DFT results

| Crystal | Case | Method | Result |
|---|---|---|---|
| gaseous SiH2FBr⁺ | doublet, cation of: bromofluorosilane | ωB97X-D3(BJ) | Hirshfeld atomic spin population of fluorine 0.00; Hirshfeld atomic spin population of bromine 0.92 |
| gaseous SiHFI2⁻ | doublet, anion of: fluorodiiodosilane | ωB97X-D3(BJ) | Hirshfeld atomic spin population of fluorine 0.03; Hirshfeld spin population on each I atom 0.23 |
| gaseous GeH2FCl⁻ | doublet, anion of: chlorofluorogermane | ωB97X-D3(BJ) | Hirshfeld atomic spin population of fluorine 0.10; Hirshfeld atomic spin population of chlorine 0.17 |